1. NbC (Fm-3m), Al on Nb's site: RPBE on r2SCAN geometries (remark: not checked against measurements; the ideal crystal is unstable in this method) dissolution energy of Al with elemental bulk Al and Nb as reference states 1.84 eV
2. iridium (Fm3̄m), point defect Na(Ir): r²SCAN (remark: not checked against measurements) dissolution energy of Na, referenced to bulk Na 1.44 eV
3. an extra W atom in amorphous Ru80P20, relaxed from the largest voids, mean over sites: RPBE on r2SCAN geometries (remark: not checked against measurements; a learned potential made the glass) E_sol (ref. bulk W) 0.53 eV
4. interstitial Al atom in a-SiOₓ (x = 1.5), charge state 0, ground-state site in each structural model, averaged over models: DD-PBE0 on r2SCAN geometries (remark: not checked against measurements; the glass is a bond-switching model) solution energy with a gas-phase Al atom as reference -1.87 eV
5. molybdenum mononitride (Pnma), point defect Ni(Mo): optB86b-vdW on r2SCAN geometries (remark: not checked against measurements; the perfect host can distort, which makes this less sure) dissolution energy of Ni with elemental bulk Ni and Mo as reference states 1.90 eV
6. tantalum mononitride (P6̄m2), point defect Cᵢ, most stable site, C takes a site of N and pushes that atom out, C next to 1 N, host N displaced off the lattice sites, C taken from CH4 with release of H2: r²SCAN (remark: not checked against measurements) E_sol (no ZPE) 7.28 eV, solution energy E_sol including zero-point energy 6.77 eV
7. zirconium diboride (P6/mmm), H trapped at a vacancy of B, H coordinated by 1 B, vacancy formation energy included, H referenced to gas-phase H₂ and removed B to elemental B: RPBE on rescaled r2SCAN geometries (remark: not checked against measurements) E_sol (no ZPE) 2.78 eV, zero-point-corrected dissolution energy (zero-point term from r²SCAN) 2.84 eV
8. an extra Sn atom in amorphous TiN, relaxed from the largest voids, mean over sites: RPBE on r2SCAN geometries (remark: not checked against measurements; a learned potential made the glass; the glass settled further at some sites) E_sol (ref. bulk Sn) 1.48 eV
9. purple gold (Fm3̄m), point defect Fᵢ, energetically most favorable site, gaseous F₂ as the F reservoir: RPBE on rescaled r2SCAN geometries (remark: not checked against measurements) E_sol (no ZPE) -1.54 eV, zero-point-corrected dissolution energy (zero-point term from r²SCAN) -1.51 eV
10. porous methylated silica glass (SiCOH) containing two CH3 groups per three Si (modeled by Si₂₇C₁₈O₄₅H₅₄), one He atom, lowest-energy site in one cell, centered 2.83 Å from the nearest atom of the pristine glass, shortest contact He–H 2.83 Å: r2SCAN+rVV10 (remark: not checked against measurements; the glass is a bond-switching model) gas insertion energy E_ins (w.r.t. the free gas, negative for binding) -0.03 eV, change in zero-point energy on dissolution 0.02 eV
11. interstitial Cs impurity in hydrogenated silicon carbonitride dielectric (amorphous SiCN:H, [H] = 39 at.%), net charge +1, Fermi energy at midgap, cell average over ground-state sites: r2SCAN+rVV10 on r2SCAN geometries (remark: not checked against measurements; the glass is a bond-switching model; the glass settled further in some cells) E_sol (ref. bulk Cs) -1.14 eV, solution energy with a gas-phase Cs atom as reference -1.91 eV
12. dititanium nitride (P4₂/mnm), point defect Mn(N): RPBE on r2SCAN geometries (remark: not checked against measurements) Mn impurity formation energy, referenced to bulk Mn and N₂ 5.89 eV
13. additional strontium atom in the amorphous Si₃N₄ matrix, net charge +2, Fermi energy at midgap, cell average over ground-state sites: PBEsol on r2SCAN geometries (remark: not checked against measurements; a learned potential made the glass; the guest binds to a flaw of the glass in some cells) E_sol (ref. bulk Sr) -1.40 eV, solution energy with a gas-phase Sr atom as reference -3.21 eV
14. NiSi (Pnma), interstitial F, most stable site, F next to 1 Si and 2 Ni, host Si displaced off the lattice sites, F taken from F2 gas: r²SCAN (remark: not checked against measurements) E_sol (no ZPE) 0.55 eV, solution energy E_sol including zero-point energy 0.58 eV
15. a-SiC:H with 42 at.% H (modeled as Si₄₀C₄₄H₆₀), one CH4 molecule, guest in the most stable position of one cell, its centre 1.65 Å from the nearest atom of the empty glass, nearest guest–host pair H–H at 1.92 Å: PBE0-D3(BJ) on r2SCAN+rVV10 geometries (remark: not checked against measurements; the glass is a bond-switching model) gas insertion energy E_ins (w.r.t. the free gas, negative for binding) 0.28 eV
16. non-crystalline HfSiO₄, one Ne atom, lowest-energy site in one cell, centered 3.07 Å from the nearest atom of the pristine glass, shortest contact Ne–O 3.09 Å: r2SCAN on r2SCAN+rVV10 geometries (remark: not checked against measurements; a learned potential made the glass) gas insertion energy E_ins (w.r.t. the free gas, negative for binding) -0.08 eV
17. TiAlN2 (I41/amd), Sn on Al's site, an ordered alloy: PBEsol on r2SCAN geometries (remark: not checked against measurements) dissolution energy of Sn with elemental bulk Sn and Al as reference states 5.42 eV
18. a-C:H with 36 at.% H (modeled as C₉₆H₅₄), one HCl molecule, guest in the most stable position of one cell, its centre 2.35 Å from the nearest atom of the empty glass, nearest guest–host pair H–H at 2.25 Å: r2SCAN+rVV10 (remark: not checked against measurements; the glass is a bond-switching model; for the intact gas, which may also react with the glass) gas insertion energy E_ins (w.r.t. the free gas, negative for binding) -0.33 eV, change in zero-point energy on dissolution 0.05 eV
19. Ta2C (P-3m1), interstitial Ru: r²SCAN (remark: not checked against measurements; a lower, disordered structure isn't counted) dissolution energy of Ru, referenced to bulk Ru 6.64 eV
20. rhodium metal (Fm3̄m), B trapped at a vacancy, boron uptake from B₂H₆ with H₂ evolution, at a site bordered by 5 Rh, counting the cost of creating the vacancy: RPBE on rescaled r2SCAN geometries (remark: not checked against measurements) E_sol (no ZPE) 1.10 eV, zero-point-corrected dissolution energy (zero-point term from r²SCAN) 0.75 eV
21. interstitial Mg atom in organosilicate glass (SiCOH) with 25% CH₂ bridges, net charge +2, Fermi energy at midgap, cell average over ground-state sites: r2SCAN+rVV10 on r2SCAN geometries (remark: not checked against measurements; the glass is a bond-switching model) E_sol (ref. bulk Mg) 0.97 eV, solution energy with a gas-phase Mg atom as reference -0.85 eV
22. Cu (Fm-3m), interstitial N, most stable site, N next to 6 Cu, N taken from NH3 with release of H2: RPBE on rescaled r2SCAN geometries (remark: the same calculation in r2SCAN missed its lab check on heats of solution) E_sol (no ZPE) 3.18 eV, zero-point-corrected dissolution energy (zero-point term from r²SCAN) 2.77 eV
23. interstitial Li impurity in hydrogenated silicon carbonitride dielectric (amorphous SiCN:H, [H] = 21 at.%), charge state 0, ground-state site in each structural model, averaged over models: r2SCAN+rVV10 on r2SCAN geometries (remark: not checked against measurements; the glass is a bond-switching model; the guest binds to a flaw of the glass in some cells; the glass settled further in some cells; charge or spin leaves the guest in some cells) E_sol (ref. bulk Li) -1.27 eV, solution energy with a gas-phase Li atom as reference -2.89 eV
24. non-crystalline HfO₂, one H2O molecule, lowest-energy site in one cell, centered 2.1 Å from the nearest atom of the pristine glass, shortest contact H–O 1.33 Å: PBE0-D3(BJ) on r2SCAN+rVV10 geometries (remark: not checked against measurements; a learned potential made the glass; for the intact gas, which may also react with the glass) gas insertion energy E_ins (w.r.t. the free gas, negative for binding) -0.32 eV
25. interstitial Sr impurity in hydrogenated silicon carbonitride dielectric (amorphous SiCN:H, [H] = 39 at.%), charge state 0, ground-state site in each structural model, averaged over models: HSE06 on r2SCAN geometries (remark: not checked against measurements; the glass is a bond-switching model) solution energy with a gas-phase Sr atom as reference -2.25 eV
26. titanium aluminide (P4/mmm), B trapped at a vacancy of Ti, B coordinated by 4 Ti and 8 Al, vacancy formation energy included, B from B₂H₆ releasing H₂, removed Ti referenced to elemental Ti: r2SCAN+rVV10 on rescaled r2SCAN geometries (remark: not checked against measurements; run without spin, though r2SCAN would give the crystal moments) E_sol (no ZPE) 1.93 eV
27. additional potassium atom in the amorphous AlN matrix, net charge +1, Fermi energy at midgap, cell average over ground-state sites: r²SCAN (remark: not checked against measurements; a learned potential made the glass; the glass settled further in some cells) E_sol (ref. bulk K) 1.11 eV, solution energy with a gas-phase K atom as reference 0.26 eV
28. amorphous Al2O3, one Ne atom, at one cell's lowest site, centred 2.51 Å from the nearest atom of the undisturbed glass, closest contact Ne to O 2.57 Å: PBE0-D3(BJ) on r2SCAN+rVV10 geometries (remark: not checked against measurements; a learned potential made the glass) gas insertion energy E_ins (w.r.t. the free gas, negative for binding) 0.39 eV
29. a-SiO₂ (1 OH per 6 Si, Si₃₆O₇₅H₆ supercell), one CH4 molecule, guest in the most stable position of one cell, its centre 3.34 Å from the nearest atom of the empty glass, nearest guest–host pair H–H at 2.57 Å: r2SCAN on r2SCAN+rVV10 geometries (remark: not checked against measurements; the glass is a bond-switching model) gas insertion energy E_ins (w.r.t. the free gas, negative for binding) -0.12 eV
30. scandium trialuminide (Pm3̄m), point defect Iᵢ, most stable site, I takes a site of Al and pushes that atom out, I next to 10 Al and 4 Sc, host Al displaced off the lattice sites, I taken from HI with release of H2: r2SCAN+rVV10 on rescaled r2SCAN geometries (remark: not checked against measurements; the small cell strains the interstitial, raising its energy) E_sol (no ZPE) 5.42 eV, zero-point-corrected dissolution energy (zero-point term from r²SCAN) 5.43 eV
31. tungsten mononitride (Pm3̄m), point defect Li(W): optB86b-vdW on r2SCAN geometries (remark: not checked against measurements) dissolution energy of Li with elemental bulk Li and W as reference states 1.60 eV
32. extra Cu atom in amorphous fluorosilicate glass (SiOF) with 7% F, net charge +1, Fermi energy at midgap, cell average over ground-state sites: DD-PBE0 on r2SCAN geometries (remark: not checked against measurements; the glass is a bond-switching model) solution energy with a gas-phase Cu atom as reference -1.98 eV